Computed values

Formula & Symmetry & Functional & Result \\
\hline
orthorhombic YV$_6$Ge$_6$ & Immm & r2SCAN meta-GGA & number of electrons in occupied 4p states per Ge atom 2.9; Ge 4p-band center vs. E$_F$ (occupied states) -3.01 eV \\
triclinic C$_9$H$_{14}$N$_4$NiS$_4$ & P$\bar{1}$ & r²SCAN+rVV10 & number of electrons in occupied 3d states per Ni atom 8.6; VBM-referenced center of mass of the occupied Ni 3d partial DOS -1.25 eV; number of electrons in occupied 2p states per C atom 2.7; VBM-referenced center of mass of the occupied C 2p partial DOS -5.88 eV; number of electrons in occupied 2p states per N atom 3.3; VBM-referenced center of mass of the occupied N 2p partial DOS -5.24 eV \\
orthorhombic Pd$_3$In$_2$As & Cmcm & r2SCAN meta-GGA & number of electrons in occupied 4s states per As atom 1.6; As 4s-band center vs. E$_F$ (occupied states) -11.72 eV; number of electrons in occupied 4p states per As atom 3.5; As 4p-band center vs. E$_F$ (occupied states) -4.12 eV \\
orthorhombic Ba$_2$BiSe$_4$ & Pbam & r²SCAN+rVV10 & number of electrons in occupied 5p states per Ba atom 6.0; Ba 5p-band center vs. E$_F$ (occupied states) -12.13 eV; number of electrons in occupied 6s states per Bi atom 1.9; Bi 6s-band center vs. E$_F$ (occupied states) -10.31 eV; number of electrons in occupied 6p states per Bi atom 2.3; number of electrons in occupied 4p states per Se atom 5.0 \\
triclinic Ca$_4$HfN$_4$ & P$\bar{1}$ & r2SCAN meta-GGA & number of electrons in occupied 5d states per Hf atom 2.4; VBM-referenced center of mass of the occupied Hf 5d partial DOS -1.83 eV; number of electrons in occupied 2p states per N atom 4.6; VBM-referenced center of mass of the occupied N 2p partial DOS -1.24 eV \\
Hf2Ni3PdAl2 & P-4m2 & r2SCAN meta-GGA & number of electrons in occupied 3p states per Al atom 2.5; Al 3p-band center vs. E$_F$ (occupied states) -3.45 eV \\
orthorhombic CaNiPd & Imma & r2SCAN meta-GGA & number of electrons in occupied 3d states per Ni atom 9.0; Ni 3d-band center vs. E$_F$ (occupied states) -1.40 eV; number of electrons in occupied 4d states per Pd atom 9.5; Pd 4d-band center vs. E$_F$ (occupied states) -3.28 eV \\
Cu2Ag2AuZn2 & C2/m & r2SCAN meta-GGA & number of electrons in occupied 3d states per Zn atom 10; Zn 3d-band center vs. E$_F$ (occupied states) -7.78 eV \\
tetragonal La$_2$MgPd$_4$Zn$_3$ & P$\bar{4}$m2 & r2SCAN meta-GGA & number of electrons in occupied 3d states per Zn atom 10; Zn 3d-band center vs. E$_F$ (occupied states) -7.35 eV \\
rhombohedral Y$_4$In$_3$ & R$\bar{3}$ & r2SCAN meta-GGA & number of electrons in occupied 4d states per Y atom 2.0; Y 4d-band center vs. E$_F$ (occupied states) -1.59 eV; number of electrons in occupied 5s states per In atom 1.2; In 5s-band center vs. E$_F$ (occupied states) -5.68 eV; number of electrons in occupied 5p states per In atom 2.4; In 5p-band center vs. E$_F$ (occupied states) -1.77 eV \\
triclinic Rb$_2$HgGa$_2$Cl$_6$ & P$\bar{1}$ & r²SCAN+rVV10 & number of electrons in occupied 4p states per Rb atom 6.0; VBM-referenced center of mass of the occupied Rb 4p partial DOS -10.02 eV; number of electrons in occupied 5d states per Hg atom 10; VBM-referenced center of mass of the occupied Hg 5d partial DOS -4.19 eV; number of electrons in occupied 4s states per Ga atom 1.0; VBM-referenced center of mass of the occupied Ga 4s partial DOS -6.69 eV \\
monoclinic Ca$_5$Au$_{12}$Al$_2$ & C2/m & r2SCAN meta-GGA & number of electrons in occupied 5d states per Au atom 9.8; Au 5d-band center vs. E$_F$ (occupied states) -4.86 eV; number of electrons in occupied 3p states per Al atom 2.5; Al 3p-band center vs. E$_F$ (occupied states) -4.09 eV \\
tetragonal GaHfSe & P4/nmm & r2SCAN meta-GGA & number of electrons in occupied 4p states per Se atom 4.5; Se 4p-band center vs. E$_F$ (occupied states) -4.06 eV \\
Mg3Ir3CuGa2 & P-62m & r2SCAN meta-GGA & number of electrons in occupied 4p states per Ga atom 2.6; Ga 4p-band center vs. E$_F$ (occupied states) -4.18 eV \\
Pt8Ga3Ge & Pm & r2SCAN meta-GGA & number of electrons in occupied 4s states per Ge atom 1.4; Ge 4s-band center vs. E$_F$ (occupied states) -10.07 eV; number of electrons in occupied 4p states per Ge atom 2.7; Ge 4p-band center vs. E$_F$ (occupied states) -5.29 eV \\
tetragonal SnHgCu$_{2}$Te$_{4}$ & I-42m, #121 & r²SCAN+rVV10 & number of electrons in occupied 5p states per Sn atom 2.2; number of electrons in occupied 5s states per Te atom 1.8; Te 5s-band center vs. E$_F$ (occupied states) -11.82 eV; number of electrons in occupied 5p states per Te atom 4.6; Te 5p-band center vs. E$_F$ (occupied states) -3.26 eV \\
monoclinic SrAuScTe$_3$ & P2$_1$/m & r²SCAN+rVV10 & number of electrons in occupied 5d states per Au atom 9.8; VBM-referenced center of mass of the occupied Au 5d partial DOS -4.49 eV; number of electrons in occupied 3d states per Sc atom 1.7; VBM-referenced center of mass of the occupied Sc 3d partial DOS -2.67 eV; number of electrons in occupied 5s states per Te atom 1.8; VBM-referenced center of mass of the occupied Te 5s partial DOS -11.39 eV \\
Co13Ir2 & P-1 & r2SCAN meta-GGA & number of electrons in occupied 3d states per Co atom 7.7; Co 3d-band center vs. E$_F$ (occupied states) -2.97 eV; number of electrons in occupied 5d states per Ir atom 8.1; Ir 5d-band center vs. E$_F$ (occupied states) -3.73 eV \\
monoclinic lutetium nickelate (LuNiO$_3$) & P2$_1$/c & r²SCAN+U & number of electrons in occupied 5d states per Lu atom 1.2; VBM-referenced center of mass of the occupied Lu 5d partial DOS -3.62 eV; number of electrons in occupied 4f states per Lu atom 14; VBM-referenced center of mass of the occupied Lu 4f partial DOS -2.34 eV; number of electrons in occupied 3d states per Ni atom 8.1; VBM-referenced center of mass of the occupied Ni 3d partial DOS -3.66 eV \\
tetragonal LaNiSb$_2$ & P4/nmm & r2SCAN meta-GGA & number of electrons in occupied 5d states per La atom 2.2; La 5d-band center vs. E$_F$ (occupied states) -2.57 eV; number of electrons in occupied 4f states per La atom 0.2; La 4f-band center vs. E$_F$ (occupied states) -1.66 eV; number of electrons in occupied 3d states per Ni atom 9.0; Ni 3d-band center vs. E$_F$ (occupied states) -1.70 eV \\
monoclinic C$_{11}$H$_{22}$N$_2$S$_4$ & P2$_1$ & r²SCAN+rVV10 & number of electrons in occupied 3p states per S atom 4.1; VBM-referenced center of mass of the occupied S 3p partial DOS -2.18 eV \\
monoclinic Y$_4$GaSn & C2/c & r2SCAN meta-GGA & number of electrons in occupied 5s states per Sn atom 1.4; Sn 5s-band center vs. E$_F$ (occupied states) -7.47 eV; number of electrons in occupied 5p states per Sn atom 3.2; Sn 5p-band center vs. E$_F$ (occupied states) -2.13 eV \\
orthorhombic Pd$_3$Cu$_2$Sn & Cmmm & r2SCAN meta-GGA & number of electrons in occupied 5p states per Sn atom 2.7; Sn 5p-band center vs. E$_F$ (occupied states) -4.45 eV \\
orthorhombic Zr$_8$Co$_3$Zn & C222 & r2SCAN meta-GGA & number of electrons in occupied 4d states per Zr atom 3.2; Zr 4d-band center vs. E$_F$ (occupied states) -1.54 eV; number of electrons in occupied 3d states per Co atom 7.9; Co 3d-band center vs. E$_F$ (occupied states) -1.98 eV; number of electrons in occupied 3d states per Zn atom 9.9; Zn 3d-band center vs. E$_F$ (occupied states) -7.41 eV \\